Computed values

Q: What does revPBE+SOC give for TaMo3CN3 (P3m1)?
A: The density of states within about 0.4 eV of the Fermi level is 0.344 states/eV per atom.

Task: estimate the DFT (PBE) result for a neutral Zr-on-Co antisite in Zr4CoAu (I422) (24-atom cell).
Answer: density of states within about 0.4 eV of the Fermi level 1.303 states/eV per atom

Q: What does DFT (PBE) give for a sheet of C4AsP3Te2?
A: The density of states within about 0.4 eV of the Fermi level is 0.220 states/eV per atom.

Q: What does DFT (PBE) give for TiNb3Al2C2 (P3m1)?
A: The density of states within about 0.4 eV of the Fermi level is 0.373 states/eV per atom.